Calculated properties

Task: estimate the VASP (PBE, initial state) result for Cl–Si–CH2–Si–Cl dimers at +1.2% strain.
Answer: Si 2p XPS shift of the right-hand atom 0.43 eV